First-principles data

r2SCAN with HSE06 band edges predicts that vanadium substituting for bismuth in Bi₂O₂(SeO₄) (Ccce, orthorhombic) (in equilibrium with the phases into which the crystal would decompose) has an E_f(q = +2, E_F = E_VBM) of -0.80 eV, an E_f(q = 0, E_F = E_VBM) of 1.64 eV, an E_f(q = -1, E_F = E_VBM) of 4.29 eV and an E_f(q = -2, E_F = E_VBM) of 5.84 eV. r²SCAN gives Sr₃Zn₂ (R3̄c, rhombohedral) an electric field gradient V_zz at Sr of 4.80 ×10²¹ V/m², a η_Q(Sr) of 0.44, an absolute value of eQV_zz/h at the strontium nucleus of 35.4 MHz, a highest ν_NQR(Sr) of 5.81 MHz, an electric field gradient V_zz at Zn of -3.46 ×10²¹ V/m² and a η_Q(Zn) of 0.00. r²SCAN gives NiPd₂ (Immm, orthorhombic) a Drude plasma frequency of 5.85 eV, an rms band velocity at the Fermi level of 4.80 ×10⁵ m/s, a product of resistivity and mean free path of 8.76 ×10⁻¹⁶ Ω m², a minimum plasma energy ħω_p of 5.44 eV, a maximum plasma energy ħω_p of 6.47 eV and a ρλ product along the best axis of 6.93 ×10⁻¹⁶ Ω m². r2SCAN+SOC gives Zr4FeZn (P4/mcc) a local orbital moment on Zr for spin quantisation along the c axis of -0.011 μB, a local orbital moment on Fe for spin quantisation along the c axis of 0.034 μB, an orbital moment per Zr atom (M ∥ a) of -0.011 μB and an orbital moment per Fe atom (M ∥ a) of 0.039 μB. r2SCAN+SOC predicts that Fe2PtGa (P4/mmm) has a magnetocrystalline anisotropy constant of 0.21 MJ/m³ and a magnetocrystalline anisotropy (MCA) of 0.035 meV per magnetic atom. r²SCAN predicts that OsSbS (P2₁/c, monoclinic) has an electric field gradient V_zz at Os of -13.6 ×10²¹ V/m², a η_Q(Os) of 0.05, an absolute value of eQV_zz/h at the osmium nucleus of 283 MHz and a highest ν_NQR(Os) of 141 MHz. r2SCAN+SOC predicts that Zr₂MnIr (P4/mmm, tetragonal) has a local orbital moment on Zr for spin quantisation along the c axis of -0.014 μB, a local orbital moment on Mn for spin quantisation along the c axis of 0.007 μB and an orbital moment per Mn atom (M ∥ a) of 0.003 μB. r2SCAN+SOC predicts that Zr₂Fe₃Rh (P6₃/mmc, hexagonal) has a magnetocrystalline anisotropy constant of 0.38 MJ/m³ and a magnetocrystalline anisotropy (MCA) of 0.073 meV per magnetic atom. HSE predicts that electrons as charge carriers in PrZn₃P₃ (P6₃/mmc, hexagonal) has a Seebeck coefficient S at T = 600 K and doping concentration 1e+18 cm⁻³ of -323 μV K⁻¹, a Seebeck coefficient S at T = 600 K and doping concentration 1e+19 cm⁻³ of -407 μV K⁻¹, a Seebeck coefficient S at T = 600 K and doping concentration 1e+20 cm⁻³ of -226 μV K⁻¹ and a Seebeck coefficient S at T = 600 K and doping concentration 1e+21 cm⁻³ of -75 μV K⁻¹. r²SCAN gives MoFeIr₂ (I4/mmm, tetragonal) an electric field gradient V_zz at Ir of 4.47 ×10²¹ V/m², a η_Q(Ir) of 0.00, an absolute value of eQV_zz/h at the iridium nucleus of 88.2 MHz and a highest ν_NQR(Ir) of 44.1 MHz. r²SCAN gives MgIn₄Ga (Pmmm, orthorhombic) a convex hull distance ΔE_hull of 58 meV/atom. r²SCAN gives TiCu₂Au₂ (C2/m, monoclinic) an electric field gradient V_zz at Au of -8.26 ×10²¹ V/m², a η_Q(Au) of 0.70, an absolute value of eQV_zz/h at the gold nucleus of 109 MHz and a highest ν_NQR(Au) of 58.9 MHz.